Calculated properties

1. RbLuInF₇ (P6₃): HSE06 calculated least direct gap 7.71 eV
2. RhSbO₄ (I4₁md): HSE06 calculated least direct gap 2.15 eV
3. monoclinic BiSbO4 (C2/c): PBE calculated least direct gap 2.42 eV
4. LuCuCl₄ (I4₁/a): HSE06 calculated least direct gap 4.31 eV